Simulation summary

the gas-phase reaction V(vinyl)Cl3 → VCl3 + vinyl
functional: a collision-limit estimate on PBE0-D3(BJ)
remark: not checked against measurements
log10 of the upper-bound first-order rate constant (s⁻¹) in the high-pressure limit at 200 °C: -3.3
log10 of the upper-bound first-order rate constant (s⁻¹) in the high-pressure limit at 300 °C: 0.5
log10 of the upper-bound first-order rate constant (s⁻¹) in the high-pressure limit at 400 °C: 3.2

gas-phase reaction Y(NEtMe)3 → Y(NEtMe)2 + NEtMe
functional: a collision-limit estimate on CCSD(T)//PBE0-D3(BJ)
remark: not checked against measurements
log10 of the upper-bound first-order rate constant (s⁻¹) in the high-pressure limit at 200 °C: -18.0
log10 of the upper-bound first-order rate constant (s⁻¹) in the high-pressure limit at 300 °C: -11.2
log10 of the upper-bound first-order rate constant (s⁻¹) in the high-pressure limit at 400 °C: -6.5

gas-phase reaction LaCp2(OtBu) → LaCp2 + OtBu
functional: a collision-limit estimate on ωB97M-V//PBE0-D3(BJ)
remark: not checked against measurements
log10 of the upper-bound first-order rate constant (s⁻¹) in the high-pressure limit at 200 °C: -36.2
log10 of the upper-bound first-order rate constant (s⁻¹) in the high-pressure limit at 300 °C: -26.7
log10 of the upper-bound first-order rate constant (s⁻¹) in the high-pressure limit at 400 °C: -20.1

gas-phase reaction Ge(thd)2 → Ge(thd) + thd, thd: 2,2,6,6-tetramethyl-3,5-heptanedionato
functional: a collision-limit estimate on ωB97M(2)//PBE0-D3(BJ)
remark: not checked against measurements
log10 of the upper-bound first-order rate constant (s⁻¹) in the high-pressure limit at 200 °C: -19.3
log10 of the upper-bound first-order rate constant (s⁻¹) in the high-pressure limit at 300 °C: -12.1
log10 of the upper-bound first-order rate constant (s⁻¹) in the high-pressure limit at 400 °C: -7.1

the gas-phase reaction Ru(CO)4(CNMe) → Ru(CO)4 + CNMe, CNMe: methyl isocyanide
functional: a collision-limit estimate on ωB97M(2)//PBE0-D3(BJ)
remark: not checked against measurements
log10 of the upper-bound first-order rate constant (s⁻¹) in the high-pressure limit at 200 °C: -0.4
log10 of the upper-bound first-order rate constant (s⁻¹) in the high-pressure limit at 300 °C: 2.8
log10 of the upper-bound first-order rate constant (s⁻¹) in the high-pressure limit at 400 °C: 5.1

gas-phase reaction Bi(vinyl)3 → Bi(vinyl)2 + vinyl
functional: a collision-limit estimate on ωB97M-V//PBE0-D3(BJ)
remark: not checked against measurements
log10 of the upper-bound first-order rate constant (s⁻¹) in the high-pressure limit at 200 °C: -6.3
log10 of the upper-bound first-order rate constant (s⁻¹) in the high-pressure limit at 300 °C: -1.8
log10 of the upper-bound first-order rate constant (s⁻¹) in the high-pressure limit at 400 °C: 1.3

gas-phase reaction MnCp(vtms)(CO)2 → MnCp(vtms)(CO) + CO, vtms: vinyltrimethylsilane
functional: a collision-limit estimate on r2SCAN-D4//PBE0-D3(BJ)
remark: not checked against measurements; the functionals disagree widely
log10 of the upper-bound first-order rate constant (s⁻¹) in the high-pressure limit at 200 °C: -0.6
log10 of the upper-bound first-order rate constant (s⁻¹) in the high-pressure limit at 300 °C: 2.8
log10 of the upper-bound first-order rate constant (s⁻¹) in the high-pressure limit at 400 °C: 5.2

gas-phase reaction SbMe2(NiPr2) → SbMe2 + NiPr2
functional: a collision-limit estimate on ωB97M-V//PBE0-D3(BJ)
remark: not checked against measurements
log10 of the upper-bound first-order rate constant (s⁻¹) in the high-pressure limit at 200 °C: -3.8
log10 of the upper-bound first-order rate constant (s⁻¹) in the high-pressure limit at 300 °C: 0.3
log10 of the upper-bound first-order rate constant (s⁻¹) in the high-pressure limit at 400 °C: 3.2

gas-phase reaction Fe(CO)4(NH3) → Fe(CO)3(NH3) + CO
functional: a collision-limit estimate on ωB97M-V//PBE0-D3(BJ)
remark: not checked against measurements; unsure, as CCSD(T) disagrees; a ground state's spin is unsure
log10 of the upper-bound first-order rate constant (s⁻¹) in the high-pressure limit at 200 °C: 9.1
log10 of the upper-bound first-order rate constant (s⁻¹) in the high-pressure limit at 300 °C: 10.8
log10 of the upper-bound first-order rate constant (s⁻¹) in the high-pressure limit at 400 °C: 12.1

gas-phase reaction HfF2 → HfF + F
functional: a collision-limit estimate on ωB97M-V//PBE0-D3(BJ)
remark: not checked against measurements; spin-orbit coupling is treated only roughly
log10 of the upper-bound first-order rate constant (s⁻¹) in the high-pressure limit at 200 °C: -55.7
log10 of the upper-bound first-order rate constant (s⁻¹) in the high-pressure limit at 300 °C: -43.2
log10 of the upper-bound first-order rate constant (s⁻¹) in the high-pressure limit at 400 °C: -34.4

gas-phase reaction BCl2(NSi2H6) → BCl2 + NSi2H6, NSi2H6: disilylamido
functional: a collision-limit estimate on ωB97M-V//PBE0-D3(BJ)
remark: not checked against measurements
log10 of the upper-bound first-order rate constant (s⁻¹) in the high-pressure limit at 200 °C: -43.0
log10 of the upper-bound first-order rate constant (s⁻¹) in the high-pressure limit at 300 °C: -32.0
log10 of the upper-bound first-order rate constant (s⁻¹) in the high-pressure limit at 400 °C: -24.3

the gas-phase reaction ReF → Re + F
functional: a collision-limit estimate on PBE0-D3(BJ)
remark: not checked against measurements; a ground state's spin is unsure
log10 of the upper-bound first-order rate constant (s⁻¹) in the high-pressure limit at 200 °C: -29.8
log10 of the upper-bound first-order rate constant (s⁻¹) in the high-pressure limit at 300 °C: -22.0
log10 of the upper-bound first-order rate constant (s⁻¹) in the high-pressure limit at 400 °C: -16.5

gas-phase reaction MoO(NMe2)4 → MoO(NMe2)3 + NMe2
functional: a collision-limit estimate on ωB97M-V//PBE0-D3(BJ)
remark: not checked against measurements; unsure, as CCSD(T) disagrees
log10 of the upper-bound first-order rate constant (s⁻¹) in the high-pressure limit at 200 °C: 7.2
log10 of the upper-bound first-order rate constant (s⁻¹) in the high-pressure limit at 300 °C: 9.4
log10 of the upper-bound first-order rate constant (s⁻¹) in the high-pressure limit at 400 °C: 11.0

gas-phase reaction [Ba(NEtMe)2]2 → 2 Ba(NEtMe)2
functional: a collision-limit estimate on PBE0-D3(BJ)
remark: not checked against measurements
log10 of the upper-bound first-order rate constant (s⁻¹) in the high-pressure limit at 200 °C: -1.7
log10 of the upper-bound first-order rate constant (s⁻¹) in the high-pressure limit at 300 °C: 2.2
log10 of the upper-bound first-order rate constant (s⁻¹) in the high-pressure limit at 400 °C: 4.9

gas-phase reaction RhCp(CO)(PF3) → RhCp(CO) + PF3
functional: a collision-limit estimate on r2SCAN-D4//PBE0-D3(BJ)
remark: not checked against measurements; the program warned about an electronic state; a ground state's spin is unsure
log10 of the upper-bound first-order rate constant (s⁻¹) in the high-pressure limit at 200 °C: -8.2
log10 of the upper-bound first-order rate constant (s⁻¹) in the high-pressure limit at 300 °C: -3.4
log10 of the upper-bound first-order rate constant (s⁻¹) in the high-pressure limit at 400 °C: -0.1

gas-phase reaction [AlEt3]2 → 2 AlEt3
functional: a collision-limit estimate on ωB97M(2)//PBE0-D3(BJ)
remark: not checked against measurements; at the collision or kT/h limit
log10 of the upper-bound first-order rate constant (s⁻¹) in the high-pressure limit at 400 °C: 13.1